Computed values

| crystal | space group | method | volume [Å³/atom] |
|---|---|---|---|
| SrCaNi2B2N2 | P4/nmm | r²SCAN+rVV10 | 12.3 |
| MnCo | Cmmm | r²SCAN | 12.2 |
| PdCu3Sb | P4/nmm | r²SCAN | 14.8 |
| Sn3Ta5O15 | P4bm | r²SCAN | 13.8 |
| NaGdGe38Se8S32 | P-1 | r²SCAN | 21.9 |
| YCo | Pm-3m | r²SCAN | 19.5 |
| Na4In2Te3 | R-3m | r²SCAN+rVV10 | 31.4 |
| MgPH | C2 | r²SCAN | 17.3 |
| Th2Nb2C3 | C2/m | r²SCAN | 17.2 |
| Ca2MnVO6 | P2_1/c | r²SCAN | 10.4 |
| LaRuInH2 | P63/mmc | r²SCAN | 16.0 |
| Cs2HfTa3O9F3 | P-43m | r²SCAN | 16.5 |
| MgBe3Te4 | P-4m2 | r²SCAN+rVV10 | 24.9 |
| TlBa24N8F23 | Cm | r²SCANh | 23.2 |
| Mg6Cd2InSe9 | P1 | HSEsol | 26.5 |
| Cs2HfI4Br2 | Imm2 | r²SCAN+rVV10 | 40.8 |